compound	symmetry	case	functional	electronic density of states near the Fermi level (within about 0.2 eV) [states/eV per atom]
TaNbSn4	I422	+4.5% biaxial strain in the (110) plane, other dimensions held	r²SCAN+SOC	0.594